{"formula": "adsorbed Ta3 cluster on an α-cristobalite SiO2(101) slab with areal densities of 2.4 nm⁻² for OSi(CH3)3 and 2.4 nm⁻² for OH", "case": "most stable three-dimensional or standing geometry", "xc": "r2SCAN+rVV10", "remark": "an atom lies within the surface", "shortest Ta-Ta distance within the cluster [Å]": 2.45, "shortest distance to a surface H atom [Å]": 1.95, "net Bader charge on the cluster [e]": 1.25, "net Hirshfeld spin moment on the cluster [μB]": 0.9, "adhesion energy against the free cluster frozen in this shape (positive if bound) [eV]": 2.58}